crystal	space group	theory	remark	alloy formation enthalpy from the P-6m2 parent compounds Fe6SnBi and Fe6PbBi [meV per atom]
hexagonal Fe12SnPbBi2	P-6m2	DFT (PBE)	doubtful: it includes the strain energy of another functional's geometry	3.146